- lead(II) bromide (space group Pnma): HSE06@PBE calculated band gap 3.28 eV
- Ga₆TeSe₃S₂, freestanding sheet: BLYP+D3 calculated band gap 1.47 eV